Calculated properties

cubic barium metatitanate in Pm3̄m
functional: MACE-MPA-0 (machine-learned potential)
polycrystalline longitudinal sound velocity: 7.268 km s⁻¹
polycrystalline transverse sound velocity: 4.212 km s⁻¹
elastic Debye temperature θD: 590.3 K
experiment: BaTiO3 (P4mm): longitudinal speed of sound 5.65 km/s (293 K, sample density 5.5 g/cm3), transverse speed of sound 2.9 km/s